First-principles data

orthorhombic Ti2ZrHfN4 (space group Cmmm)
functional: PBE
remark: doubtful: it includes the strain energy of another functional's geometry
formation energy per atom: -1.70 eV per atom

cubic CsSrCl3 (space group Pm-3m)
functional: MACE-MPA-0+D3(BJ) (machine-learned potential)
formation energy per atom: -2.53 eV per atom

cubic Cs4ClF3 (space group Pm-3m)
functional: r²SCAN
remark: doubtful: it includes the strain energy of another functional's geometry
formation energy per atom: -2.62 eV per atom

cubic ZnSc3C (space group Pm-3m)
functional: r²SCAN
remark: doubtful: it includes the strain energy of another functional's geometry
formation energy per atom: -0.55 eV per atom